First-principles data

Ho6WO12 (R-3, No. 148) was studied in HSE06, where its formation energy equals -3.48 eV per atom.
Within r2SCAN, Fe2Pd5 (I4/mmm) is found to have a formation energy of -0.15 eV per atom.
Within r²SCAN+D4, Ge3Te4 (R-3m) is found to have a formation energy of -0.02 eV per atom.
Within r2SCAN, Hf6O (R-3, No. 148) is found to have a formation energy of -0.88 eV per atom.
Within r2SCAN, Pt8In2P (P4/mmm, No. 123) is found to have a formation energy of -0.48 eV per atom.
Ca2Pt2Cu (Immm, No. 71) was studied in r2SCAN, where its formation energy equals -0.83 eV per atom.
Bi5Fe2O12 (P1, No. 1) was studied in r²SCANh, where its formation energy equals -1.25 eV per atom.
Within r²SCAN+rVV10, thallium chloroplatinate (Fm-3m, No. 225) is found to have a formation energy of -1.04 eV per atom.
Sm2Pd4Ga3 (Cmce, No. 64) was studied in r2SCAN, where its formation energy equals -0.87 eV per atom.
Within r2SCAN, Li3Pb (Fm-3m, No. 225) is found to have a formation energy of -0.39 eV per atom.
Within r2SCAN, Hf2ZrC2 (R-3m) is found to have a formation energy of -0.88 eV per atom.
Within r2SCAN, BaAgSeF (P4/nmm, No. 129) is found to have a formation energy of -2.28 eV per atom.
Within r2SCAN, Zr3Nb2Si3 (P6_3/mcm, No. 193) is found to have a formation energy of -0.86 eV per atom.
ZnAlON (Pmc21) was studied in r2SCAN, where its formation energy equals -1.68 eV per atom.
In the lab, Fe3Si (Fm-3m) shows a formation enthalpy of -93.8 kJ/mol (298 K). Within r2SCAN, Fe3Si (Fm-3m) is found to have a formation energy of -0.20 eV per atom.
Li3Zn2SbO6 (C2/m, No. 12) was studied in r²SCANh, where its formation energy equals -1.89 eV per atom.